DFT results

Q: What does PET-OMat-S (machine-learned potential) give for NaRbSn2I6 [P4/mmm] (remark: without LO-TO splitting)?
A: The highest optical phonon frequency at Γ is 112 cm^-1.